We ran r2SCAN meta-GGA on NaAlTi7O16 (0 0 1) (space group Pmm2) (remark: may be polar) and found that its surface energy is 0.28 J/m².

When gallium monoselenide (space group P-3m1) is calculated with HSE06+D3, the magnetic moment is 0.00 μB per atom.

When BaGe2PN5 (space group P212121) is calculated with r2SCAN+rVV10, the formation energy is -0.67 eV per atom.

When Cs2GaP (space group I-4) is calculated with r2SCAN meta-GGA, the magnetic moment is 0.12 μB per atom.

When Li3LuAt6 (space group P312) is calculated with r2SCAN+rVV10, the magnetic moment is 0.00 μB per atom.

We ran r2SCAN meta-GGA on SrCaNi2H6 (space group P4/nmm) and found that its magnetic moment is 0.00 μB per atom.

When VB3 (space group C2/m) is calculated with r2SCAN meta-GGA, the calculated band gap is 0.00 eV.

When ZnMnMo3O8 (space group P63mc) is calculated with r2SCAN+U, the bulk modulus is 174 GPa.